DFT results

We ran r2SCAN on Bi2WO6 (Aea2) (-1.5% uniaxial strain along [010]) (remark: doubtful: two programs disagree under PBEsol) and found that its shortest center-to-vertex distance in the O coordination polyhedron is 1.793 angstrom.

When aluminium arsenate (I-4) ((001) biaxial strain, ε∥ = +3%, ε⊥ = 0) is calculated with HSE06 (remark: doubtful: two programs disagree under PBEsol), the shortest center-to-vertex distance in the O coordination polyhedron is 1.675 angstrom.

We ran PBEsol on TeO2 (C2) (at 3 GPa) (remark: doubtful) and found that its shortest center-to-vertex distance in the O coordination polyhedron is 1.926 angstrom.

We ran r2SCAN on In2CuGa3O6 (C2/m) and found that its shortest center-to-vertex distance in the O coordination polyhedron is 1.946 angstrom and its first-shell O bond distance (max.) is 2.226 angstrom.

When calcium monoaluminate (P21/m) is calculated with r2SCAN, the shortest center-to-vertex distance in the O coordination polyhedron is 1.876 angstrom and the first-shell O bond distance (max.) is 1.993 angstrom.

We ran r2SCAN on monoclinic aluminium niobate (C2/m) and found that its shortest center-to-vertex distance in the O coordination polyhedron is 1.793 angstrom and its first-shell O bond distance (max.) is 2.190 angstrom.

We ran r2SCAN on scandium orthoaluminate (P21/m) and found that its shortest center-to-vertex distance in the O coordination polyhedron is 1.755 angstrom and its first-shell O bond distance (max.) is 2.175 angstrom.